Within binary-encounter-Bethe (BEB) theory on Hartree-Fock orbitals with an ωB97M-V threshold, gaseous Zr(OMe)4(NH3) (name: amminetetramethoxozirconium) (remark: not checked against measurements; Hartree-Fock's electronic state may differ from DFT's) is found to have an electron-impact ionization rate coefficient (Maxwellian electrons, kT = 2 eV) of 5.7e-16 m³/s, an electron-impact ionization rate coefficient (Maxwellian electrons, kT = 3 eV) of 4.5e-15 m³/s, an electron-impact ionization rate coefficient (Maxwellian electrons, kT = 5 eV) of 2.9e-14 m³/s and an electron-impact ionization rate coefficient (Maxwellian electrons, kT = 10 eV) of 1.6e-13 m³/s.

Within binary-encounter-Bethe (BEB) theory on Hartree-Fock orbitals with an ωB97M-V threshold, gaseous RhCp(OH2) (name: aqua(cyclopentadienyl)rhodium) (remark: not checked against measurements; Hartree-Fock's electronic state may differ from DFT's) is found to have an electron-impact ionization rate coefficient (Maxwellian electrons, kT = 2 eV) of 1.9e-15 m³/s, an electron-impact ionization rate coefficient (Maxwellian electrons, kT = 3 eV) of 9e-15 m³/s, an electron-impact ionization rate coefficient (Maxwellian electrons, kT = 5 eV) of 4e-14 m³/s and an electron-impact ionization rate coefficient (Maxwellian electrons, kT = 10 eV) of 1.6e-13 m³/s.

gaseous Si(nPr) (name: propylsilicon) was studied in binary-encounter-Bethe (BEB) theory on Hartree-Fock orbitals with an ωB97M-V threshold (remark: not checked against measurements), where its electron-impact ionization rate coefficient (Maxwellian electrons, kT = 2 eV) equals 1.1e-15 m³/s, its electron-impact ionization rate coefficient (Maxwellian electrons, kT = 3 eV) equals 5.6e-15 m³/s, its electron-impact ionization rate coefficient (Maxwellian electrons, kT = 5 eV) equals 2.5e-14 m³/s and its electron-impact ionization rate coefficient (Maxwellian electrons, kT = 10 eV) equals 1e-13 m³/s.

Within binary-encounter-Bethe (BEB) theory on Hartree-Fock orbitals with an ωB97M-V threshold, gaseous OsH4 (name: osmium tetrahydride) (remark: not checked against measurements; Hartree-Fock's electronic state may differ from DFT's) is found to have an electron-impact ionization rate coefficient (Maxwellian electrons, kT = 2 eV) of 3.4e-16 m³/s, an electron-impact ionization rate coefficient (Maxwellian electrons, kT = 3 eV) of 2.4e-15 m³/s, an electron-impact ionization rate coefficient (Maxwellian electrons, kT = 5 eV) of 1.4e-14 m³/s and an electron-impact ionization rate coefficient (Maxwellian electrons, kT = 10 eV) of 6.5e-14 m³/s.

gaseous W(CO)5(NCMe) (name: (acetonitrile)pentacarbonyltungsten) was studied in binary-encounter-Bethe (BEB) theory on Hartree-Fock orbitals with an ωB97M-V threshold (remark: not checked against measurements; its ionization threshold is unsure; Hartree-Fock's electronic state may differ from DFT's), where its electron-impact ionization rate coefficient (Maxwellian electrons, kT = 2 eV) equals 1.9e-15 m³/s, its electron-impact ionization rate coefficient (Maxwellian electrons, kT = 3 eV) equals 8.9e-15 m³/s, its electron-impact ionization rate coefficient (Maxwellian electrons, kT = 5 eV) equals 4e-14 m³/s and its electron-impact ionization rate coefficient (Maxwellian electrons, kT = 10 eV) equals 1.7e-13 m³/s.

Within binary-encounter-Bethe (BEB) theory on Hartree-Fock orbitals with an ωB97M-V threshold, gaseous CCl4 (name: carbon tetrachloride) (remark: not checked against measurements) is found to have an electron-impact ionization rate coefficient (Maxwellian electrons, kT = 2 eV) of 2.1e-16 m³/s, an electron-impact ionization rate coefficient (Maxwellian electrons, kT = 3 eV) of 2.1e-15 m³/s, an electron-impact ionization rate coefficient (Maxwellian electrons, kT = 5 eV) of 1.6e-14 m³/s and an electron-impact ionization rate coefficient (Maxwellian electrons, kT = 10 eV) of 9.1e-14 m³/s.

gaseous Co(CO)(NO)(CNMe) (name: carbonyl(methyl isocyanide)(nitrosyl)cobalt) was studied in binary-encounter-Bethe (BEB) theory on Hartree-Fock orbitals with an ωB97M-V threshold (remark: not checked against measurements; its ionization threshold is unsure; Hartree-Fock's electronic state may differ from DFT's; spin-contaminated), where its electron-impact ionization rate coefficient (Maxwellian electrons, kT = 2 eV) equals 5.1e-16 m³/s, its electron-impact ionization rate coefficient (Maxwellian electrons, kT = 3 eV) equals 2.7e-15 m³/s, its electron-impact ionization rate coefficient (Maxwellian electrons, kT = 5 eV) equals 1.5e-14 m³/s and its electron-impact ionization rate coefficient (Maxwellian electrons, kT = 10 eV) equals 7.7e-14 m³/s.

Within binary-encounter-Bethe (BEB) theory on Hartree-Fock orbitals with an ωB97M-V threshold, gaseous GaH2(OH) (name: dihydrido(hydroxo)gallium) (remark: not checked against measurements) is found to have an electron-impact ionization rate coefficient (Maxwellian electrons, kT = 2 eV) of 8.3e-17 m³/s, an electron-impact ionization rate coefficient (Maxwellian electrons, kT = 3 eV) of 8.2e-16 m³/s, an electron-impact ionization rate coefficient (Maxwellian electrons, kT = 5 eV) of 6.1e-15 m³/s and an electron-impact ionization rate coefficient (Maxwellian electrons, kT = 10 eV) of 3.4e-14 m³/s.

gaseous S(OMe)2 (name: dimethoxosulfur) was studied in binary-encounter-Bethe (BEB) theory on Hartree-Fock orbitals with an ωB97M-V threshold (remark: not checked against measurements), where its electron-impact ionization rate coefficient (Maxwellian electrons, kT = 2 eV) equals 3.2e-16 m³/s, its electron-impact ionization rate coefficient (Maxwellian electrons, kT = 3 eV) equals 2.2e-15 m³/s, its electron-impact ionization rate coefficient (Maxwellian electrons, kT = 5 eV) equals 1.4e-14 m³/s and its electron-impact ionization rate coefficient (Maxwellian electrons, kT = 10 eV) equals 7.3e-14 m³/s.

Within binary-encounter-Bethe (BEB) theory on Hartree-Fock orbitals with an ωB97M-V threshold, gaseous CdF2 (name: cadmium difluoride) (remark: not checked against measurements) is found to have an electron-impact ionization rate coefficient (Maxwellian electrons, kT = 2 eV) of 2e-17 m³/s, an electron-impact ionization rate coefficient (Maxwellian electrons, kT = 3 eV) of 3e-16 m³/s, an electron-impact ionization rate coefficient (Maxwellian electrons, kT = 5 eV) of 3.2e-15 m³/s and an electron-impact ionization rate coefficient (Maxwellian electrons, kT = 10 eV) of 2.5e-14 m³/s.

gaseous CaF (name: calcium monofluoride) was studied in binary-encounter-Bethe (BEB) theory on Hartree-Fock orbitals with an ωB97M-V threshold (remark: not checked against measurements), where its electron-impact ionization rate coefficient (Maxwellian electrons, kT = 2 eV) equals 2.8e-15 m³/s, its electron-impact ionization rate coefficient (Maxwellian electrons, kT = 3 eV) equals 9.5e-15 m³/s, its electron-impact ionization rate coefficient (Maxwellian electrons, kT = 5 eV) equals 2.8e-14 m³/s and its electron-impact ionization rate coefficient (Maxwellian electrons, kT = 10 eV) equals 7.2e-14 m³/s.

Within binary-encounter-Bethe (BEB) theory on Hartree-Fock orbitals with an ωB97M-V threshold, gaseous SnF4(SMe2) (name: (dimethyl sulfide)tetrafluorotin) (remark: not checked against measurements) is found to have an electron-impact ionization rate coefficient (Maxwellian electrons, kT = 2 eV) of 9.8e-17 m³/s, an electron-impact ionization rate coefficient (Maxwellian electrons, kT = 3 eV) of 1.1e-15 m³/s, an electron-impact ionization rate coefficient (Maxwellian electrons, kT = 5 eV) of 9.9e-15 m³/s and an electron-impact ionization rate coefficient (Maxwellian electrons, kT = 10 eV) of 6.9e-14 m³/s.